{"formula": "TiAuZn2", "sg": "#216", "case": "(110) surface, 6.6 Å thick film", "xc": "hybrid DFT (HSE06)", "theoretical electronic band gap [eV]": 0.0}
{"formula": "BaGaGeH", "sg": "#156", "case": "(11-20) surface, 8.6 Å thick film", "xc": "r2SCAN+D3(BJ)", "theoretical electronic band gap [eV]": 0.7}
{"formula": "Au3In3Sn2", "sg": "#25", "case": "(110) surface, 9.5 Å thick film", "xc": "hybrid DFT (HSE06)", "theoretical electronic band gap [eV]": 0.0}
{"formula": "SrBi2HfS6", "sg": "R3", "xc": "r2SCANh", "theoretical electronic band gap [eV]": 2.4}
{"formula": "Ta2NbRu2Cu", "sg": "#99", "xc": "HSE12s", "theoretical electronic band gap [eV]": 0.0}
{"formula": "BaPdAg2Ga4", "sg": "#166", "case": "(10-10) surface, 3.8 Å thick film", "xc": "PBEsol+DMFT", "theoretical electronic band gap [eV]": 0.0}
{"formula": "Mg2BrI3", "sg": "#6", "case": "2D sheet, 3L", "xc": "TASK", "theoretical electronic band gap [eV]": 5.7}
{"formula": "CaPtGe", "sg": "P-62m", "case": "(10-10) surface, 12.1 Å film", "xc": "hybrid DFT (HSE06)", "theoretical electronic band gap [eV]": 0.0}